Within vdW-DF2, a trimethylindium molecule adsorbed on the bare (110) surface of IrO₂ (coverage 0.83 per nm², reacted: split into InCH3 (on Ir and O), CH3 (on O) and CH3 (on Ir), 2 In-C bonds opened) (remark: the same calculation in r2SCAN+rVV10 missed its lab check; distant slab atoms move, so it may depend on the cell's size; the thin slab distorts) is found to have an energy change on reactive adsorption of the gas-phase molecule (negative if exothermic) of -4.52 eV.
an extra Au atom in amorphous Cu50Zr50 (relaxed from the largest voids, mean over sites) was studied in PBEsol on r2SCAN geometries (remark: not checked against measurements; a learned potential made the glass; other atoms move most in some hops), where its solution energy at the saddle point of the lowest-barrier hop, relative to bulk Au equals 0.23 eV.
Within PBEsol on HSE06 geometries, a pair made of a substitutional Fe impurity at the Ga site and an interstitial Be atom in wurtzite GaN (charge +2, spin 5/2, about Cs symmetry, nucleus: Fe with 4 N at 1.95 to 2.10 Å, part of the defect and with the most spin) is found to have an atomic spin population (Voronoi partitioning) of 3.834 electrons.
Within PBEsol on HSE06 geometries, a pair made of a substitutional Si impurity at the In site and a P monovacancy in zinc blende InP [F-43m, #216] (charge +1, spin 1/2, about Cs symmetry, nucleus: In with 4 P at 2.54 to 2.60 Å, 4.02 Å from the atom with the most spin) is found to have an atomic spin population (Voronoi partitioning) of 0.027 electrons.
Within DD-PBE0 on HSE06 geometries, B on Mg's site next to interstitial H in MgO [Fm-3m] (charge +1, spin 1/2, about Cs symmetry, nucleus: Mg with 6 O at 2.03 to 2.12 Å and 1 B at 2.52 Å, 2.52 Å from the atom with the most spin, mean of 2 alike) (remark: this charge is never the stable one) is found to have a ²⁵Mg nuclear quadrupole coupling constant of -0.81 MHz and an atomic spin population (Voronoi partitioning) of 0.003 electrons.
Be interstitial at the c-screw threading dislocation of hexagonal AlN [P6₃mc, #186] (Burgers vector [0001], line along [0001], lowest core structure found, one defect per 10.0 Å of line) was studied in HSE06 on r2SCAN geometries (remark: the same calculation in r2SCAN missed its lab check in Si; the core shifts or is rebuilt, so it depends on the defects' spacing), where its binding energy to the dislocation (positive = attractive) for a mid-gap Fermi level, charge state 0 at the core and +2 in the bulk equals 4.99 eV, its defect–dislocation binding energy for q = +2, positive for attraction equals 4.00 eV, its defect–dislocation binding energy for q = +1, positive for attraction equals 5.32 eV and its defect–dislocation binding energy for q = 0, positive for attraction equals 7.40 eV.
Within r2SCAN+rVV10, a shorted capacitor of wurtzite Al0.67Sc0.33N (0001) on Mo(110) and under Ru(0001) (8 cation planes thick, ordered alloy with zigzag chains of the rarer cation, bcc Mo and hcp Ru strained to fit the film, abrupt single-domain model) (remark: not checked against measurements; an energy is sensitive to the k-mesh) is found to have a net energy change on reversing the polarization from down to up of -0.58 J/m².
the reactant complex of the gas-phase abstraction Ru(dmbd)(CO)3 + F → Ru(CH3C(CH2)C(CH2)CH2)(CO)3 + HF (doublet; dmbd: 2,3-dimethylbutadiene) was studied in PBE0-D3(BJ)//ωB97X-D3(BJ) (remark: not checked against measurements), where its enthalpy relative to the separated reactants at 298 K equals -179.3 kJ/mol.